Computed values

When ordered Hg0.5Cd0.5Te in P-4m2 is calculated with HSEsol, the magnetization M is 0.00 μB/atom.
When Ho_i in Y2CaO4 in Fd-3m is calculated with the study of a defect (r2SCAN, against HSE06's band edges), the formation energy of the defect with the Fermi level at mid-gap, under growth conditions that favour it is -2.28 eV and the formation energy of the interstitial with the Fermi level at midgap, referenced to the pure element is -2.49 eV.